First-principles data

Sn₂ZrTiO₆ (No. 160) was studied in DFT-PBEsol, where its mean electron mass equals 1.30 electron masses.
Within DFT-PBEsol, InScN₂ (No. 156) (under biaxial strain of -1% in the (0001) plane) is found to have a mean electron mass of 0.21 electron masses.
CaZrO3 (Cm) (-2.4% biaxial strain in the (010) plane) was studied in DFT-PBE, where its mean electron mass equals 1.28 electron masses.
Within GFN1-xTB (tight binding), SiGe (No. 15) (at 1.5 gigapascals) (remark: doubtful: the gap is so narrow that the bands may be inverted) is found to have a mean electron mass of 0.31 electron masses.
Mg2CdZnO4 (Cm) was studied in DFT-r2SCAN, where its mean electron mass equals 0.27 electron masses.
Within DFT-r2SCAN, elpasolite dicesium sodium yttrium hexachloride (at 1 gigapascals) is found to have a mean electron mass of 1.32 electron masses.
Within GLLB-SC, Ca₂WMoO₈ (No. 5) (under biaxial strain of +1% in the (010) plane) (remark: doubtful) is found to have a mean electron mass of 7.02 electron masses.
Within DFT-r2SCAN, CuPt-ordered GaAlAs₂ is found to have a mean electron mass of 0.09 electron masses.